First-principles data

YAg8 (space group I4/mmm, #139) / rev-vdW-DF2 / average DOS within approximately ±0.2 eV of the Fermi level: 0.429 states/eV per atom
LaCuZnGa2 (space group I-4m2), (100) surface, 6.4 Å film / r2SCAN+SOC (remark: doubtful) / average DOS within approximately ±0.2 eV of the Fermi level: 0.621 states/eV per atom
Ca6AuAg (space group I4/mmm, #139) / r2SCAN+D3(BJ)-ATM / average DOS within approximately ±0.2 eV of the Fermi level: 0.873 states/eV per atom
CrMn2Co (space group P4/mmm, #123), (110) surface, thickness t = 4.0 Å / optPBE-vdW (remark: doubtful) / average DOS within approximately ±0.2 eV of the Fermi level: 1.030 states/eV per atom / spin polarisation in the vicinity of the Fermi level: -2.39 % / largest local magnetic moment (spin contribution): 2.723 μ_B
Ta2AuAl (space group P4/mmm, #123), (110) surface, thickness t = 8.1 Å / LDA / average DOS within approximately ±0.2 eV of the Fermi level: 0.584 states/eV per atom
Nb4VSn2 (space group R-3m, #166), (0001) surface, thickness t = 13.1 Å / PBEsol / average DOS within approximately ±0.2 eV of the Fermi level: 0.771 states/eV per atom / largest local magnetic moment (spin contribution): 0.000 μ_B
Ta2Nb3Ru (space group Cmmm), (010) surface, 20.4 Å film / PBEsol / average DOS within approximately ±0.2 eV of the Fermi level: 0.787 states/eV per atom
Fe3Ni2 (space group Pmna), (100) surface, 4.0 Å film / PBEsol / average DOS within approximately ±0.2 eV of the Fermi level: 1.153 states/eV per atom / spin polarisation in the vicinity of the Fermi level: -65.74 % / largest local magnetic moment (spin contribution): 2.769 μ_B
Zr2Ta2Rh (space group I4/mmm), (101) surface, 6.5 Å film / r2SCAN / average DOS within approximately ±0.2 eV of the Fermi level: 0.890 states/eV per atom
MgLaIrGe2 (space group I-4m2), (100) surface, 6.2 Å film / r2SCAN / average DOS within approximately ±0.2 eV of the Fermi level: 0.639 states/eV per atom
Nb3Ag2 (space group I4/mmm, #139) / HSE06 / average DOS within approximately ±0.2 eV of the Fermi level: 0.529 states/eV per atom
AuBi (space group Fddd), (010) surface, 9.1 Å film / r2SCAN (remark: doubtful) / average DOS within approximately ±0.2 eV of the Fermi level: 0.459 states/eV per atom
V2GaC (space group P63/mmc), (11-20) surface, 4.4 Å film / r2SCAN / average DOS within approximately ±0.2 eV of the Fermi level: 0.445 states/eV per atom
TaMoN (space group R3m, #160), (11-20) surface, thickness t = 7.4 Å / PBEsol / average DOS within approximately ±0.2 eV of the Fermi level: 0.633 states/eV per atom
WRuNi2 (space group I-4m2, #119), (100) surface, thickness t = 7.4 Å / LDA / average DOS within approximately ±0.2 eV of the Fermi level: 1.124 states/eV per atom
Ti2NbAl3 (space group P-3m1, #164) / HSE06 / average DOS within approximately ±0.2 eV of the Fermi level: 0.384 states/eV per atom
MnPdS2 (space group R-3m, #166), (10-10) surface, thickness t = 3.6 Å / vdW-DF-C09 / average DOS within approximately ±0.2 eV of the Fermi level: 0.627 states/eV per atom / spin polarisation in the vicinity of the Fermi level: 30.70 % / largest local magnetic moment (spin contribution): 2.345 μ_B
Y2Cr2CSi2 (space group C2/m, #12), (100) surface, thickness t = 12.8 Å / r2SCAN+rVV10 (remark: doubtful) / average DOS within approximately ±0.2 eV of the Fermi level: 0.390 states/eV per atom / spin polarisation in the vicinity of the Fermi level: 23.39 % / largest local magnetic moment (spin contribution): 3.090 μ_B
BaAg5Zn2 (space group Immm, #71) / BLYP / average DOS within approximately ±0.2 eV of the Fermi level: 0.403 states/eV per atom
TaPd2 (space group I4/mmm, #139) / optPBE-vdW / average DOS within approximately ±0.2 eV of the Fermi level: 0.562 states/eV per atom / average Fermi velocity: 3.804 10⁵ m/s
La3PSe2 (space group Immm, #71), (001) surface, thickness t = 6.4 Å / r2SCAN / average DOS within approximately ±0.2 eV of the Fermi level: 0.366 states/eV per atom
Sc2HfB6 (space group P6/mmm, #191) / mBEEF / average DOS within approximately ±0.2 eV of the Fermi level: 0.235 states/eV per atom
La5IrGa2 (space group Pbam, #55), (010) surface, thickness t = 6.0 Å / r2SCAN+SOC / average DOS within approximately ±0.2 eV of the Fermi level: 0.965 states/eV per atom
RuB2, (110) film, about 7 Å thick, with P for the outermost B / HSE06 / average DOS within approximately ±0.2 eV of the Fermi level: 0.290 states/eV per atom